DFT results

Q: What does LAK on r2SCAN geometries give for a Ga atom (bonded to 4 O; 2.17 Å from the defect) at an O vacancy (charge +2; the missing O was bonded to 2 Ga and 1 Zn; nearest metals Zn at 1.8 Å, Ga at 2.2 Å, Ga at 2.3 Å, Zn at 2.9 Å and Zn at 3.4 Å) in amorphous InGaZnO4 (a-InGaZnO4) (remark: such values missed their lab check; a learned potential made the glass)?
A: The ⁷¹Ga C_Q is 8.1 MHz.